r2SCAN+rVV10 predicts that orthorhombic CsMgAuS₂ (cesium magnesium gold sulfide) (#67) has a hole mass (along a) of 0.22 m_e, a hole mass (along c) of 1.5 m_e and a hole mass (along b) of 33 m_e. r2SCAN+U gives monoclinic ZrMoO₄ (zirconium molybdenum oxide) (#12) a hole mass (at 10° from c) of 1.5 m_e, a hole mass (along b) of 4.0 m_e and a hole mass (at 10° from the normal to the bc plane) of 4.5 m_e. DFT-r2SCAN predicts that rhombohedral Tl₂PbCr₂O₈ (thallium lead chromium oxide) (#166) has a hole mass (in the ab plane) of 1.8 m_e and a hole mass (along c) of 4.3 m_e. r2SCAN+U+rVV10 predicts that rhombohedral CrI₃ (chromium iodide) (#148) has a hole mass (in the ab plane) of 1.2 m_e and a hole mass (along c) of 3.0 m_e. r2SCAN+rVV10 gives hexagonal Rb₂K₃AgP₂ (rubidium potassium silver phosphide) (#194) a hole mass (in the ab plane) of 2.2 m_e and a hole mass (along c) of 25 m_e. r2SCAN+rVV10 gives Nb(PF6)F4 (P-1) a hole mass (at 7° from [110]) of 41 m_e. r2SCAN+rVV10 gives tetragonal Rb₂SnI₂Br₄ (#87) a hole mass (in the ab plane) of 2.8 m_e and a hole mass (along c) of 0.80 m_e. DFT-r2SCAN predicts that trigonal SrInIO₆ (#163) has a hole mass (in the ab plane) of 9.0 m_e and a hole mass (along c) of 5.9 m_e. r2SCAN+rVV10 predicts that Rb2NpSe3 (C2/m) has a hole mass (along b) of 2.4 m_e and a hole mass (along a) of 6.3 m_e. DFT-r2SCAN gives monoclinic Cs₂HfMo₃O₁₂ (cesium hafnium molybdenum oxide) (#15) a hole mass (along b) of 5.8 m_e and a hole mass (along c) of 12 m_e. DFT-r2SCAN gives NaFeVS3 (P21/m) a hole mass (along b) of 1.1 m_e and a hole mass (along a) of 2.4 m_e. r2SCAN+U predicts that monoclinic Li₃CrO₄ (lithium chromium oxide) (#7) has a hole mass (at 12° from [10−1]) of 7.2 m_e, a hole mass (at 20° from [101]) of 23 m_e and a hole mass (along b) of 27 m_e. DFT-r2SCAN gives monoclinic KInSi₂O₆ (#15) a hole mass (along c) of 2.5 m_e, a hole mass (along b) of 8.7 m_e and a hole mass (normal to the bc plane) of 28 m_e. DFT-r2SCAN gives monoclinic Ba₂Cu₄USe₆ (barium copper uranium selenide) (#14) a hole mass (along b) of 1.3 m_e, a hole mass (at 4° from [10−1]) of 5.2 m_e and a hole mass (at 8° from [101]) of 7.4 m_e. DFT-r2SCAN gives orthorhombic Tl₂Cd₂(SO₄)₃ (#19) a hole mass (along c) of 12 m_e, a hole mass (along a) of 13 m_e and a hole mass (along b) of 16 m_e. DFT-r2SCAN gives TlAcUO6 (P-31c) a hole mass (in the ab plane) of 4.5 m_e and a hole mass (along c) of 2.8 m_e. r2SCAN+U gives trigonal FeAl₂F₉ (iron aluminum fluoride) (#164) a hole mass (in the ab plane) of 3.3 m_e and a hole mass (along c) of 4.4 m_e. DFT-r2SCAN predicts that RbCuPu2S4 (Cmcm) has a hole mass (along a) of 1.9 m_e and a hole mass (along c) of 2.0 m_e. DFT-r2SCAN predicts that monoclinic SrNb₂V₂O₁₁ (strontium niobium vanadium oxide) (#8) has a hole mass (along b) of 1.7 m_e, a hole mass (along a) of 3.1 m_e and a hole mass (normal to the ab plane) of 46 m_e. r2SCAN+U predicts that Li2MnSnO4 (I-4m2) has a hole mass (in the ab plane) of 3.0 m_e and a hole mass (along c) of 23 m_e. DFT-r2SCAN predicts that Zn(OH)F (Pnma) has a hole mass (along b) of 0.71 m_e, a hole mass (along c) of 5.2 m_e and a hole mass (along a) of 17 m_e. r2SCAN+rVV10 predicts that Ba2GdGaS5 (P-1) has a hole mass (at 5° from the normal to the ab plane) of 0.45 m_e, a hole mass (at 19° from the normal to the ac plane) of 2.8 m_e and a hole mass (at 8° from a) of 3.1 m_e. DFT-r2SCAN predicts that LaScS3 (Pnma) has a hole mass (along b) of 0.30 m_e, a hole mass (along a) of 1.1 m_e and a hole mass (along c) of 1.2 m_e. r2SCAN+U predicts that triclinic Li₂AgUCl₈ (lithium silver uranium chloride) (#2) has a hole mass (at 4° from c) of 2.6 m_e, a hole mass (at 18° from the normal to the bc plane) of 13 m_e and a hole mass (at 25° from [110]) of 39 m_e. DFT-r2SCAN predicts that monoclinic K₃Eu(PO₄)₂ (#11) has a hole mass (along a) of 7.5 m_e, a hole mass (along b) of 10 m_e and a hole mass (normal to the ab plane) of 19 m_e. DFT-r2SCAN gives NaTiIO6 (P-31c) a hole mass (in the ab plane) of 4.5 m_e and a hole mass (along c) of 23 m_e. r2SCAN+rVV10 predicts that orthorhombic C₆H₆AgClO₄ (#63) has a hole mass (along c) of 0.86 m_e, a hole mass (along a) of 16 m_e and a hole mass (along b) of 29 m_e. r2SCAN+rVV10 predicts that monoclinic Tl₃Pm₂ErTe₆ (thallium promethium erbium telluride) (#12) has a hole mass (normal to the ab plane) of 0.17 m_e, a hole mass (along b) of 0.26 m_e and a hole mass (along a) of 0.26 m_e. DFT-r2SCAN gives tetragonal Ti-Pt-In-Bi compound Ti₂Pt₂InBi (#122) a hole mass (in the ab plane) of 1.4 m_e and a hole mass (along c) of 1.4 m_e. r2SCAN+rVV10 gives tetragonal Cs₂TiBr₂F₄ (#139) a hole mass (in the ab plane) of 4.0 m_e and a hole mass (along c) of 0.52 m_e. DFT-r2SCAN gives monoclinic Na₂BeF₄ (sodium beryllium fluoride) (#14) a hole mass (along b) of 33 m_e and a hole mass (at 11° from c) of 38 m_e. DFT-r2SCAN predicts that monoclinic Gd₄N₂SeS₂ (#12) has a hole mass (at 8° from the normal to the ab plane) of 0.35 m_e, a hole mass (along b) of 1.6 m_e and a hole mass (at 8° from a) of 3.5 m_e.